Calculated properties

Within r2SCAN+rVV10, the reaction OMe* + MoOCl4 → Cl* + MoOCl3(OMe) on α-cristobalite SiO2(101) with 4.9 OCH3 per nm² (1.63 nm² cell) is found to have a bond distance of the new Cl-Si bond in the final state of 2.03 Å.